First-principles data

## amorphous oxide of In and Ga in the atomic ratio 1:1, In atom (with a share of the trapped electrons; neighbours O at 2.07, 2.21, 2.31 and 2.58 Å; nearest metal Ga at 2.70 Å; 2.06 Å from the defect) at an O vacancy holding one H (charge -1; as H on metal; the missing O was bonded to 4 In; nearest metals In at 2.1 Å, In at 2.3 Å, In at 2.3 Å, In at 2.6 Å and Ga at 3.1 Å)
HSE06 on r²SCAN geometries results
remark: such values missed their lab check, which had only other elements; a learned potential made the glass; it may ionize in a larger cell; metals trap two of the electrons, and in HSE06 such forms are almost never as stable as charge +1
quadrupole coupling C_Q of ¹¹⁵In: -383 MHz
field-gradient asymmetry η: 0.08

## low-density amorphous InGaZnO4 (4.75 g/cm³), In atom (neighbours O at 2.10, 2.14, 2.27 and 2.44 Å; H at 1.78 Å; nearest metal Ga at 3.27 Å; 1.78 Å from the defect) at an O vacancy holding one H (charge -1; as H on metal; the missing O was bonded to 3 In; nearest metals In at 2.0 Å, In at 2.6 Å, In at 2.9 Å, Zn at 3.1 Å and In at 3.6 Å)
HSE06 on r²SCAN geometries results
remark: such values missed their lab check, which had only other elements; a learned potential made the glass; metals trap two of the electrons, and in HSE06 such forms are almost never as stable as charge +1; the sign means little, as η is near 1
quadrupole coupling C_Q of ¹¹⁵In: -339 MHz
field-gradient asymmetry η: 0.99

## amorphous In-Ga oxide (In:Ga = 2:1), In atom (bonded to 6 O at 2.06 to 2.35 Å), defect-free, quenched sample 2
LAK on r²SCAN geometries results
remark: such values missed their lab check, which had only other elements; a learned potential made the glass
quadrupole coupling C_Q of ¹¹⁵In: 109 MHz

## amorphous 1:1:2 indium-gallium-zinc oxide, In atom (neighbours O at 2.10, 2.13, 2.14, 2.20 and 2.31 Å; nearest metal Ga at 3.01 Å; 2.21 Å from the defect) at an O vacancy (charge +2; the missing O was bonded to 1 In and 2 Ga; nearest metals In at 2.2 Å, Ga at 3.0 Å, Ga at 3.0 Å, Zn at 3.1 Å and Ga at 3.4 Å)
LAK on r²SCAN geometries results
remark: such values missed their lab check, which had only other elements; a learned potential made the glass
quadrupole coupling C_Q of ¹¹⁵In: 237 MHz
field-gradient asymmetry η: 0.81